compound	space group	functional	enthalpy of formation [eV per atom]
ordered Mg0.75Hg0.25Se	Pm	DFT-PBEsol	-0.95